DFT results

According to r²SCAN+D3(BJ), In<sub>2</sub>Sb<sub>2</sub>S<sub>3</sub>Te<sub>3</sub> in R-3m (keeping the Bi<sub>2</sub>Sb<sub>2</sub>S<sub>3</sub>Te<sub>3</sub> lattice) has a mean distance to the nearest neighbour of 2.847 Å and a mean distance from the In site to its 6 nearest neighbours of 2.784 Å.
At the r2SCAN level, Mg<sub>3</sub>Hg<sub>3</sub>Zn<sub>2</sub>O<sub>8</sub> in P4mm (keeping the Mg<sub>3</sub>Cd<sub>3</sub>Zn<sub>2</sub>O<sub>8</sub> lattice) shows a mean distance to the nearest neighbour of 2.054 Å and a mean distance from the Hg site to its 6 nearest neighbours of 2.324 Å.
According to PBEsol, LuTaN<sub>2</sub>O in Ima2 (keeping the LaTaN<sub>2</sub>O lattice) has a mean distance to the nearest neighbour of 2.077 Å and a mean distance from the Lu site to its 5 nearest neighbours of 2.364 Å.
At the PBEsol level, Cd<sub>2</sub>SnPbPBi<sub>3</sub> in P1 (keeping the Cd<sub>2</sub>SnPbPSb<sub>3</sub> lattice) (remark: doubtful: the cells may differ in a second way, such as a distortion that only some of them made, so their differences needn't come from the stated change) shows a mean distance to the nearest neighbour of 2.671 Å and a mean distance from the Bi site to its 4 nearest neighbours of 2.977 Å.